Simulation summary

At the HSE level, an O vacancy near the monoclinic-ZrO₂(001)/amorphous-SiO₂ interface (at a depth of 1.9 Å in amorphous SiO₂ from interface 2, 2-fold coordinated by Si) (remark: one site in one model; shallow levels aren't counted) shows a most stable charge state for E_F at the valence band maximum of monoclinic ZrO₂ of 2 e and a lowest-formation-energy charge state for E_F at the conduction band edge of m-ZrO₂ of 0.00 e.